- Fe4Ni5 (space group I4/m): PBEsol wavenumber of the lowest-lying optical phonon at the Brillouin zone centre (negative if imaginary) -56.68 1/cm